DFT results

## Rb2TiBr6 [Fm-3m, #225]
r2SCAN+rVV10 results
formation energy: -1.7 eV per atom
lab value: formation enthalpy = -1517 kJ/mol

## Rb2K4O3 [Immm, #71]
r²SCAN results
formation energy: -1.1 eV per atom

## CsSn2Se5 [C2]
r2SCAN+rVV10 results
formation energy: -0.6 eV per atom

## NaIO2F2 [Cmcm, #63]
r²SCAN results
shear modulus: 13.8 GPa
Young's modulus: 36 GPa

## NaLaO2 [Pnma, #62]
r²SCAN results
formation energy: -2.9 eV per atom

## Er2Mg3Sb4 [P-3m1]
r²SCAN results
remark: 4f levels left out
calculated band gap: 0.4 eV

## Li2BaSiSe4 [I-42m]
r2SCAN+rVV10 results
magnetic moment: 0.0 μB per atom

## LaB3O6 [P21, #4]
r²SCAN results
density: 4.95 g/cm³
energy above competing phases: 15 meV/atom
cohesive energy: 6.92 eV/atom
lab value: LaB3O6 (C2/c): density = 4.2 g/cm³ (single crystal, X-ray density, X-ray diffraction)